According to DFT-r2SCAN, Zr5S8 [C2/m] has a stiffness matrix element C44 of 46.8 GPa, a stiffness matrix element C55 of 41.1 GPa, a stiffness matrix element C66 of 38.7 GPa, a stiffness matrix element C15 of 2.1 GPa, a stiffness matrix element C25 of -6.6 GPa and a stiffness matrix element C35 of 4.6 GPa.